Computed values

Formula & Symmetry & Functional & Result \\
\hline
C₂₆H₃₆N₄O₈Zn & #2 & r²SCAN+rVV10 & N 2p electron count per atom (filled states) 3.7; occupied N 2p band centre relative to the VBM -4.11 eV; H 1s electron count per atom (filled states) 0.6; occupied H 1s band centre relative to the VBM -5.56 eV; Zn 3d electron count per atom (filled states) 10; occupied Zn 3d band centre relative to the VBM -4.02 eV \\
Co₂RbCs₃Cl₈ & #164 & r²SCAN+U+rVV10 & Cs 5p electron count per atom (filled states) 6.0; occupied Cs 5p band centre relative to the VBM -6.71 eV; Rb 4p electron count per atom (filled states) 6.0; occupied Rb 4p band centre relative to the VBM -9.07 eV; Co 3d electron count per atom (filled states) 7.2; occupied Co 3d band centre relative to the VBM -2.63 eV \\
HgPbCaO₄ & #10 & r²SCAN & O 2p electron count per atom (filled states) 5.1; occupied O 2p band centre relative to the VBM -1.89 eV \\
AlHf₄AsN₂ & #187 & r²SCAN & As 4p electron count per atom (filled states) 3.6; DOS-weighted average of E − EF over occupied As 4p states -3.81 eV; N 2p electron count per atom (filled states) 4.0; DOS-weighted average of E − EF over occupied N 2p states -5.87 eV \\